Computed values

With PET-OMAD-S (machine-learned potential), we obtain for tetragonal V$_{3}$TaRu$_{2}$ [P4/mmm] a heat of formation of -0.20 eV atom⁻¹.
With r²SCAN, we obtain for Al4PAs2Sb [P-4m2] a conduction-band effective mass of 0.31 m0.
Calculations on rhombohedral NaBiSe$_{2}$ [R$\bar{3}$m] with PET-OMat-S (machine-learned potential) (remark: without LO-TO splitting) yield a highest phonon wavenumber at q = 0 (without LO–TO splitting) of 160 cm-1.
With BEEF-vdW, we obtain for rhombohedral MgSc$_{2}$SiO$_{6}$ [R$\bar{3}$] a conduction-band effective mass of 1.98 m0.
With TASK, we obtain for AgCN [R3m] a calculated E$_{gap}$ of 4.42 eV.
With HSE, we obtain for rhombohedral In$_{2}$Al$_{3}$P$_{2}$Sb$_{3}$ [R3m] (at a pressure of 2 GPa) a calculated E$_{gap}$ of 0.54 eV.
Calculations on CdPb3Te4 [Pmm2] with GGA-PBEsol yield a calculated E$_{gap}$ of 0.00 eV.
Calculations on cubic BaSrCdMoO$_{6}$ [F$\bar{4}$3m] (with the lattice vectors of BaSrZnMoO$_{6}$) with DD-PBE0 yield a calculated minimum direct band gap of 4.122 eV.
Calculations on LuBiO3 [R-3] (at 2 GPa) with r²SCAN yield a low-frequency dielectric constant of 26.9.
With GGA-PBEsol, we obtain for MgYPdGa [F-43m] (remark: doubtful: two programs disagree under PBEsol) a λ of 0.899.
With GGA-PBEsol, we obtain for Ge3SeTe2 [P3m1] (-1.2% biaxial strain in the (0001) plane) a volume per atom of 24.4 A^3/atom.
With PET-OMAD-S (machine-learned potential), we obtain for cubic Mo$_{6}$GaGe [Pm$\bar{3}$] a heat of formation of -0.21 eV atom⁻¹.
Calculations on monoclinic CoPtSe$_{4}$ [P2/m] (+3% [010] uniaxial strain) with r²SCAN+rVV10 yield a length of lattice vector a of 4.976 angstrom, a length of lattice vector b of 3.730 angstrom, a c of 6.236 angstrom, a mass density of 8.177 g/cm³, an average distance from each atom to its closest neighbor of 2.403 angstrom and a shortest Co–neighbor distance in the first coordination shell of 2.368 angstrom.
With r²SCAN+rVV10, we obtain for cubic V$_{3}$Fe [Pm$\bar{3}$n] ((001) plane strained biaxially by -0.75%) a calculated E$_{gap}$ of 0.00 eV.
Calculations on cassiterite (SnO$_{2}$) (-4.5% [110] uniaxial strain) with r²SCAN yield a calculated E$_{gap}$ of 1.99 eV. Measurements on SnO2 (P42/mnm) find a band gap of 3.5 eV (n-type electrode).
With MACE-MPA-0 (machine-learned potential), we obtain for tetragonal LaPdGa$_{3}$ [I4mm] a C$_{44}$ of 40.85 GPa, a Hill-averaged Poisson ratio of 0.317, a polycrystalline P-wave velocity of 4.009 km s⁻¹, a polycrystalline transverse sound velocity of 2.077 km s⁻¹ and a θ$_{D}$^el of 252.7 K.
Calculations on tetragonal Sr$_{2}$SH$_{2}$ [I4/mmm] (with the lattice vectors of Ba$_{2}$SH$_{2}$) with HSE yield a softest optical mode frequency at q = 0 (negative if unstable) of -30.38 cm-1.
Calculations on tetragonal Ca$_{2}$BeN$_{2}$ [I4/mmm] with PBE0-1/3 yield a calculated minimum direct band gap of 3.375 eV.
With r²SCAN, we obtain for Ge2Si [I-4m2] a volume per atom of 21.8 A^3/atom.
Calculations on tetragonal Ti$_{8}$Fe$_{3}$Ni [P422] (with the lattice vectors of Zr$_{8}$Fe$_{3}$Ni) with HSE yield an electronic density of states near the Fermi level (within about 0.4 eV) of 0.812 states/eV per atom.
With GGA-PBEsol, we obtain for BaPbZnO2Br2 [Cm] (remark: without LO-TO splitting) a highest phonon wavenumber at q = 0 (without LO–TO splitting) of 626 cm-1.
Calculations on rhombohedral SrMgTe$_{2}$ [R$\bar{3}$m] with WC yield a conduction-band effective mass of 0.34 m0.
With rigid-ion Morse (force field), we obtain for trigonal Ca$_{2}$MgO$_{3}$ [P$\bar{3}$m1] a B$_{0}$ of 130 GPa.
With rev-vdW-DF2, we obtain for YHfAu4 [P4/mmm] a calculated E$_{gap}$ of 0.00 eV.